DFT results

* trimethylsilylated α-cristobalite SiO2(101) (2.4 OSiMe3/nm², 2.4 OH/nm²), band of the antisymmetric deformation of CH3 bonded to Si (10 modes per cell) at the reacting site after the step O-H* + SiMe3(NMe2) → O-SiMe3* + HNMe2, cell covering 1.6 square nanometres: PBEsol (remark: not checked against measurements; one of several forms of this termination; the product may have lower forms; rough, from few k-points) I_IR per cell (in-plane, x + y) 44 km/mol
* bare Ir(111), band of the rock of CH3 bonded to Si (the 3rd highest in wavenumber of 3 such; one mode per cell) at the reacting site before the step SiMe3* → SiMe2* + Me* (earlier: SiMe3(NMe2) dissociates at its bond to NMe2), 1.0 nm² cell: PBEsol (remark: not checked against measurements) per-cell infrared absorption intensity for light polarized normal to the surface 0.0 km/mol
* amorphous InGaZnO4 with 6.9 OH per nm², band of the antisymmetric W-O stretch of O bonded to Ga and W (mixed with the Ga-O stretch of O bonded to Ga and W; one mode per cell) at the reacting site after the step O-H* + O-WF5* → (O)2WF4* + HF (earlier: WF6 binds at O-H and loses F as HF), 1.2 nm² cell: PBEsol (remark: not checked against measurements; one small patch, and a learned potential made the glass; the product may have lower forms; rough, from few k-points) I_IR per cell (in-plane, x + y) 510 km/mol
* Ru(0001), with a quarter layer of O in hcp hollows (2×2), band of the Hf-N stretch of N bonded to two C and Hf (mixed with the torsion of CH3 bonded to N; the lower in wavenumber of 2 such; one mode per cell) at the reacting site after the step Hf(NMe2)4 → Hf(NMe2)3* + NMe2*, 1.0 nm² cell: rev-vdW-DF2 (remark: not checked against measurements; the product may have lower forms) per-cell infrared absorption intensity for light polarized normal to the surface 0.8 km/mol
* Si(111) slab bearing a single chemisorbed OH on every top-layer atom, band of the O-H stretch of weakly hydrogen-bonded OH bonded to Si (one mode per cell) at the reacting site after the step O-H* + MoO2Cl2 → O-MoO2Cl* + HCl, cell covering 1.2 square nanometres: rev-vdW-DF2 (remark: not checked against measurements; an idealized termination; the product may have lower forms) per-cell infrared absorption intensity for light polarized normal to the surface 20 km/mol
* hydroxylated monoclinic ZrO2(-111), with 4.5 bridging OH per nm², band of the bend of OH bonded to two Zr (the higher in wavenumber of 2 such; one mode per cell) at the reacting site before the step O-HfCl3* + H2O → O-HfCl2(OH)* + HCl (earlier: HfCl4 binds at O-H and loses Cl as HCl), 1.3 nm² cell: r²SCAN+rVV10 (remark: not checked against measurements) per-cell infrared absorption intensity for light polarized normal to the surface 0.2 km/mol
* (0001) face of beta-Si3N4 carrying 6.0 NH2 sites and 6.0 NH sites per nm², band of the skeletal bend at CH bonded to two C and Ru (mixed with the skeletal bend at Ru bonded to six C and N; skeletal bend at C bonded to O and Ru; the lower in wavenumber of 2 such; 2 modes per cell) at the reacting site after the step Ru(chd)(CO)3 → Ru(chd)(CO)2* + CO (chd = 1,3-cyclohexadiene), cell covering 1.5 square nanometres: r²SCAN+rVV10 (remark: not checked against measurements; the product may have lower forms) per-cell infrared absorption intensity for light polarized normal to the surface 10 km/mol
* Ge(100)-(2×1), with one OH and one H on each dimer, and every OH on the same side of the row, band of the antisymmetric Hf-N stretch of N bonded to two C and Hf (mixed with the N-C stretch of CH2 bonded to C and N; rock of CH3 bonded to N; one mode per cell) at the reacting site after the step O-H* + Hf(NEtMe)4 → O-Hf(NEtMe)3* + HNEtMe, 1.3 nm² cell: r²SCAN+rVV10 (remark: not checked against measurements; the product may have lower forms) per-cell infrared absorption intensity for light polarized normal to the surface 0.2 km/mol
* OH-terminated α-Al2O3(0001) with 15.3 bridging OH nm⁻², band of the bend of OH bonded to two Al (the 3rd highest in wavenumber of 3 such; 2 modes per cell) at the reacting site after the step Ru(dmbd)(CO)3 → Ru(dmbd)(CO)2* + CO (dmbd = 2,3-dimethylbutadiene), cell covering 1.4 square nanometres: r²SCAN+rVV10 (remark: not checked against measurements; the product may have lower forms; less sure, as it couples to atoms that were held) per-cell infrared absorption intensity for light polarized normal to the surface 27 km/mol
* bare GaN(10-10), band of the rock of CH3 bonded to N (the highest in wavenumber of 3 such; one mode per cell) at the reacting site after the step SiMe3(NMe2) → SiMe3* + NMe2*, cell covering 1.0 square nanometres: PBEsol (remark: not checked against measurements; the product may have lower forms) per-cell infrared absorption intensity for light polarized normal to the surface 11 km/mol
* bare AlN(10-10), band of the antisymmetric deformation of CH3 bonded to N (mixed with the umbrella of CH3 bonded to N; the lower in wavenumber of 2 such; 2 modes per cell) at the reacting site after the step SiMe3(NMe2) → SiMe3* + NMe2*, cell covering 0.9 square nanometres: r²SCAN+rVV10 (remark: not checked against measurements; the product may have lower forms) per-cell infrared absorption intensity for light polarized normal to the surface 1.8 km/mol
* hydroxylated monoclinic HfO2(001), with 7.6 bridging OH per nm², band of the antisymmetric Hf-O stretch of O bonded to three Hf (the 3rd highest in wavenumber of 3 such; one mode per cell) at the reacting site before the step O-H* + (O)2HfCl2* → (O)3HfCl* + HCl (earlier: HfCl4 binds at O-H and loses Cl as HCl, then the grafted group loses Cl as HCl to another O-H; one surface proton had also moved), 1.1 nm² cell: PBEsol (remark: not checked against measurements; less sure, as it couples to atoms that were held) per-cell infrared absorption intensity for light polarized normal to the surface 0.4 km/mol